First-principles data

Q: What does r2SCAN+rVV10 give for a-La0.52Al0.48O0.93N0.38 (remark: a learned potential made the glass)?
A: The harmonic lattice specific heat C_V at 100 K is 0.179 J g⁻¹ K⁻¹, the harmonic lattice specific heat C_V at 150 K is 0.261 J g⁻¹ K⁻¹, the harmonic lattice specific heat C_V at 200 K is 0.326 J g⁻¹ K⁻¹, the harmonic lattice specific heat C_V at 250 K is 0.374 J g⁻¹ K⁻¹, the harmonic lattice specific heat C_V at room temperature is 0.410 J g⁻¹ K⁻¹ and the harmonic lattice specific heat C_V at 400 K is 0.458 J g⁻¹ K⁻¹.

Task: estimate the r2SCAN meta-GGA result for amorphous Co66B18Hf16 (remark: a learned potential made the glass).
Answer: harmonic lattice specific heat C_V at 500 K 0.341 J g⁻¹ K⁻¹ and harmonic lattice specific heat C_V at 600 K 0.346 J g⁻¹ K⁻¹

Task: estimate the r2SCAN+rVV10 result for a-SiO2-SrO-Al2O3 (26.5 mol% SrO and 10.5 mol% Al2O3, balance SiO2) (remark: a learned potential made the glass).
Answer: harmonic lattice specific heat C_V at 500 K 0.788 J g⁻¹ K⁻¹ and harmonic lattice specific heat C_V at 600 K 0.832 J g⁻¹ K⁻¹

Q: What does r2SCAN+rVV10 give for a-Ta2O5-ZrO2-HfO2 (28.6 mol% HfO2 and 24.2 mol% Ta2O5, balance ZrO2) (remark: a learned potential made the glass)?
A: The harmonic lattice specific heat C_V at 100 K is 0.136 J g⁻¹ K⁻¹, the harmonic lattice specific heat C_V at 150 K is 0.205 J g⁻¹ K⁻¹, the harmonic lattice specific heat C_V at 200 K is 0.259 J g⁻¹ K⁻¹, the harmonic lattice specific heat C_V at 250 K is 0.299 J g⁻¹ K⁻¹, the harmonic lattice specific heat C_V at room temperature is 0.329 J g⁻¹ K⁻¹ and the harmonic lattice specific heat C_V at 400 K is 0.368 J g⁻¹ K⁻¹.

Task: estimate the r2SCAN+rVV10 result for amorphous Ti50Si24La13Nb13 oxide (remark: a learned potential made the glass).
Answer: harmonic lattice specific heat C_V at 100 K 0.218 J g⁻¹ K⁻¹, harmonic lattice specific heat C_V at 150 K 0.339 J g⁻¹ K⁻¹, harmonic lattice specific heat C_V at 200 K 0.436 J g⁻¹ K⁻¹, harmonic lattice specific heat C_V at 250 K 0.511 J g⁻¹ K⁻¹, harmonic lattice specific heat C_V at room temperature 0.568 J g⁻¹ K⁻¹ and harmonic lattice specific heat C_V at 400 K 0.646 J g⁻¹ K⁻¹

Q: What does r2SCAN+rVV10 give for amorphous Ge63Nb29Ti8 oxide (remark: a learned potential made the glass; the cells have voids)?
A: The harmonic lattice specific heat C_V at 500 K is 0.610 J g⁻¹ K⁻¹ and the harmonic lattice specific heat C_V at 600 K is 0.635 J g⁻¹ K⁻¹.

Q: What does r2SCAN+rVV10 give for amorphous Al37Si34La29 oxide (remark: a learned potential made the glass)?
A: The harmonic lattice specific heat C_V at 100 K is 0.204 J g⁻¹ K⁻¹, the harmonic lattice specific heat C_V at 150 K is 0.310 J g⁻¹ K⁻¹, the harmonic lattice specific heat C_V at 200 K is 0.396 J g⁻¹ K⁻¹, the harmonic lattice specific heat C_V at 250 K is 0.465 J g⁻¹ K⁻¹, the harmonic lattice specific heat C_V at room temperature is 0.519 J g⁻¹ K⁻¹ and the harmonic lattice specific heat C_V at 400 K is 0.597 J g⁻¹ K⁻¹.

Q: What does r2SCAN+rVV10 give for a-SiO2-La2O3-Nb2O5-Al2O3 (16.8 mol% La2O3, 13.3 mol% Nb2O5 and 9.8 mol% Al2O3, balance SiO2) (remark: a learned potential made the glass)?
A: The harmonic lattice specific heat C_V at 500 K is 0.626 J g⁻¹ K⁻¹ and the harmonic lattice specific heat C_V at 600 K is 0.657 J g⁻¹ K⁻¹.